Crystal  Symmetry  Method  Remark  ΔH$_{f}$ [eV per atom]
Li$_{2}$CdSiS$_{2}$Se$_{2}$  Pc  MS2  doubtful: it includes the strain energy of another functional's geometry  -1.0